Computed values

| formula | space group | case | method | remark | result |
|---|---|---|---|---|---|
| Rb$_2$AuH$_5$ | No. 107 | +3.6% (001) biaxial strain, out-of-plane dimension fixed | r2SCAN meta-GGA | - | strain energy 4.519 meV/atom; mean in-plane normal stress in the tension-positive convention 0.946 GPa |
| In$_2$AlGaP$_3$As | No. 8 | (010)-plane biaxial strain: -1% | DFT (PBEsol) | - | strain energy 2.109 meV/atom; mean in-plane normal stress in the tension-positive convention -1.457 GPa |
| wurtzite MgSe | P63mc | -1.2% biaxial strain in the (10-10) plane | r2SCAN meta-GGA | - | strain energy 1.753 meV/atom; mean in-plane normal stress in the tension-positive convention -0.872 GPa |
| CaSr$_3$S$_4$ | No. 123 | +3% (100) biaxial strain, out-of-plane dimension fixed | r2SCAN meta-GGA | - | strain energy 18.26 meV/atom; mean in-plane normal stress in the tension-positive convention 3.427 GPa |
| MgZrN2 | R-3m | -1% biaxial strain in the (0001) plane | r2SCAN meta-GGA | - | strain energy 4.026 meV/atom; mean in-plane normal stress in the tension-positive convention -5.459 GPa |
| Pb$_3$Sn$_2$Se$_4$Te | No. 160 | [0001], [1-100] shear strain component = +2.25% | DFT-LDA | - | strain energy 2.188 meV/atom; shear stress component 1.131 GPa |
| Cs$_3$K$_2$AgSb$_2$ | No. 166 | -4.5% (0001) biaxial strain, out-of-plane dimension fixed | DFT (PBEsol) | - | strain energy 23.78 meV/atom; mean in-plane normal stress in the tension-positive convention -2.373 GPa |
| Ba$_2$ZrPbO$_6$ | No. 225 | uniaxial [111] strain of +1%, laterally clamped | PET-MAD-S 1.6 (machine-learned potential) | - | strain energy 1.113 meV/atom; uniaxial stress (tension positive) 2.326 GPa |
| delafossite YCuO$_2$ | No. 166 | (0001)-plane biaxial strain: +2.4% | DFT (PBEsol) | - | strain energy 9.734 meV/atom; mean in-plane normal stress in the tension-positive convention 4.375 GPa |
| BeZnGe$_2$As$_4$ | No. 82 | uniaxial [110] strain of +1%, laterally clamped | DFT (PBEsol) | - | strain energy 0.902 meV/atom; uniaxial stress (tension positive) 1.367 GPa |
| Ru$_2$NiAl$_3$ | No. 164 | (0001)-plane biaxial strain: +1.5% | SevenNet-0 (machine-learned potential) | - | strain energy 5.107 meV/atom; mean in-plane normal stress in the tension-positive convention 4.093 GPa |
| In4AsP3 | Pm-3m | -1% uniaxial strain along [110] | HSE06 hybrid DFT | - | strain energy 0.541 meV/atom; uniaxial stress (tension positive) -0.897 GPa |
| LiScPtSi | No. 216 | +2% (001) biaxial strain, out-of-plane dimension fixed | r2SCAN meta-GGA | - | strain energy 9.529 meV/atom; mean in-plane normal stress in the tension-positive convention 5.333 GPa |
| TlAuI$_2$ | No. 12 | -1% axial strain in the [001] direction | DFT (PBEsol) | - | strain energy 0.162 meV/atom; uniaxial stress (tension positive) -0.147 GPa |
| Sc2HfTe4 | Cmmm | +2% biaxial strain in the (001) plane, other dimensions held | SevenNet-0 (machine-learned potential) | - | strain energy 4.619 meV/atom; mean in-plane normal stress in the tension-positive convention 1.264 GPa |
| AgAuBr$_2$Cl$_2$ | No. 2 | -4.5% (001) biaxial strain, out-of-plane dimension fixed | PET-MAD-S 1.6+D3(BJ) (machine-learned potential) | - | strain energy 15.42 meV/atom; mean in-plane normal stress in the tension-positive convention -2.435 GPa |
| PbSnSSe | No. 10 | -1.5% axial strain in the [100] direction | DFT-LDA | - | strain energy 1.130 meV/atom; uniaxial stress (tension positive) -0.923 GPa |
| AgCuGa2Te3S | Cm | +1.5% biaxial strain in the (001) plane | PET-MAD-S 1.6+D3(BJ) (machine-learned potential) | - | strain energy 2.191 meV/atom; mean in-plane normal stress in the tension-positive convention 0.895 GPa |
| CaBi | No. 194 | (0001)-plane biaxial strain: +0.8% | HSE06 hybrid DFT | doubtful | strain energy 1.186 meV/atom |
| CsAuSe$_3$ | No. 15 | [001], [010] shear strain component = +3.6% | DFT (PBEsol) | - | strain energy 0.549 meV/atom; shear stress component 0.163 GPa |
| Y$_6$MoO$_{12}$ | No. 148 | [11-20], [1-100] shear strain component = +1.5% | DFT (PBEsol) | - | strain energy 0.548 meV/atom; shear stress component 0.886 GPa |
| Cu$_2$MnSiSe$_4$ | No. 121 | (001)-plane biaxial strain: -0.8% | SevenNet-0 (machine-learned potential) | - | strain energy 0.507 meV/atom; mean in-plane normal stress in the tension-positive convention -0.456 GPa |
| PbCd$_3$Se$_3$Te | No. 25 | (010)-plane biaxial strain: +1.5% | DFT (PBEsol) | - | strain energy 2.190 meV/atom; mean in-plane normal stress in the tension-positive convention 0.742 GPa |
| WSTe | No. 160 | (0001)-plane biaxial strain: -1.5% | r2SCAN+D3(BJ) | - | strain energy 6.993 meV/atom; mean in-plane normal stress in the tension-positive convention -3.517 GPa |